According to binary-encounter-Bethe (BEB) theory on G0W0 levels//ωB97X-D3(BJ), gaseous GaH2Ph (name: dihydrido(phenyl)gallium) (remark: not checked against measurements) has a kiz (Maxwellian, Te = 2 eV) of 6.2e-16 m³/s, a kiz (Maxwellian, Te = 3 eV) of 4.6e-15 m³/s, a kiz (Maxwellian, Te = 5 eV) of 2.7e-14 m³/s and a kiz (Maxwellian, Te = 10 eV) of 1.3e-13 m³/s.

According to binary-encounter-Bethe (BEB) theory on Hartree-Fock orbitals with an ωB97M-V threshold, gaseous SiH2=NH (name: silanimine) (remark: not checked against measurements) has a kiz (Maxwellian, Te = 3 eV) of 1.7e-15 m³/s.